Simulation summary

PBEsol predicts that a substitutional bismuth impurity at the tellurium site (Bi_Te) in CuGa2Te4 (P-42m) (1 out of 16) has a density of states within about 0.4 eV of the Fermi energy of 0.379 states/eV per atom.

r²SCAN predicts that a neutral vacancy on the selenium sublattice (V_Se) in Y4SiSeS2 (P2/m) (32-atom cell, μi = μi(pure element)) has a formation energy of 4.6 eV.

DD-RSH-CAM predicts that a substitutional tin impurity at the lead site (Sn_Pb) in Pb2AlNbO6 (Fm-3m) (1 out of 8) has a calculated maximum gap around the Fermi energy of 3.453 eV and a calculated energy separation between the highest filled and lowest empty states of 3.453 eV.

r²SCAN gives a (110) slab of Y3ScAl4 (P4/mmm) (film 12.4 angstroms in thickness) a density of states within about 0.2 eV of the Fermi energy of 0.495 states/eV per atom.

SevenNet-l3i5+D3(BJ) (machine-learned potential) predicts that KNa3Nb4O12 (Im-3m) has an atomic volume of 13 Å³/atom.

r²SCAN predicts that Sb substituting for Nb in Na2NbF6 (P42/mnm) (1 in 4) has an a-axis lattice constant of 5.081 Å, a unit-cell parameter c of 10.24 Å, an avg. dopant–NN distance (6 neighbors) of 2.200 Å and a volume change per atom of 3.146 %.

r²SCAN gives VFe4AlSi2 (R-3m) an atomic volume of 11 Å³/atom.

r²SCAN predicts that IrIn8O8 (I4/mmm) has an a-axis lattice constant of 7.256 Å and a unit-cell parameter c of 10.26 Å.

PBEsol predicts that a (110) slab of CoPt3 (Pmmm) (film 4.4 angstroms in thickness) has a largest on-site spin moment of 2.100 Bohr magnetons.

HSE06 predicts that the (100) surface of LaPd2GaGe (P4/nmm) (8.6 Å film) (remark: doubtful: it includes the strain energy of another functional's geometry) has a specific surface energy of 1.2 J m-2.

r²SCAN gives a (110) slab of MgZnSi2O6 (C2/c) (film 12.9 angstroms in thickness) an EA of 3.3 eV.

OFR2 gives a neutral Mo vacancy in W3MoGe4Si4 (P4mm) (48-atom cell, from the pure elements) (remark: doubtful: it includes the strain energy of another functional's geometry) a formation energy of 3.4 eV.

r²SCANh predicts that Si substituting for P in CsNaCuP (P21/m) (1 in 8) (remark: doubtful) has a calculated maximum gap around the Fermi energy of 0.775 eV.

HSE06 predicts that a substitutional manganese impurity at the ruthenium site (Mn_Ru) in Mg2RuGa (P63/mmc) (1 out of 8) (remark: doubtful) has a substitutional energy of 1.2 eV.

r²SCAN+SOC predicts that HfZr2Cu (P4/mmm) has a density of states within about 0.4 eV of the Fermi energy of 0.847 states/eV per atom.

PBEsol predicts that RaPtBr2Cl4 (C2) has a formation energy of -1.2 eV per atom.

MS0 gives Bi substituting for Si in Co2PdSi2 (P4/mbm) (1 in 12) (remark: doubtful: it includes the strain energy of another functional's geometry) a substitutional energy of 3.6 eV.

r²SCAN predicts that a (100)-cut slab of TaRuRhGe (~8 Å thick) has a calculated band gap of 0.0 eV.

HSE06 predicts that O substituting for N in La3B2N4 (Immm) (1 in 16) has a substitutional energy of -2.8 eV.

r²SCAN predicts that CaZnIn5 (P4/mmm) has an a-axis lattice constant of 4.830 Å and a unit-cell parameter c of 7.469 Å.

r²SCAN gives a substitutional copper impurity at the gold site (Cu_Au) in Nb3Au (P4/mmm) (1 out of 8) a substitutional energy of 0.7 eV.

r²SCAN predicts that Fe3InSnPb (Amm2) has an incompressibility of 74 GPa.

v2-sregTM predicts that a neutral vacancy on the titanium sublattice (V_Ti) (next to 8 Al, 1 Ta and 3 Ti) in Ti5TaAl6 (Cmmm) (36-atom host supercell) has a density of states within about 0.4 eV of the Fermi energy of 0.799 states/eV per atom.

HISS gives the (010) surface of YSeO3F (P21/m) (10.5 Å film) an EA of 2.0 eV.